LiYP4O12 (C2/c): calculated and measured properties

Density: calculated: DFT (r2SCAN) 3.09 g/cm³; r2SCAN+rVV10 3.11 g/cm³ | measured: 3.106 g/cm³ (single crystal, 298 K, single-crystal X-ray diffraction)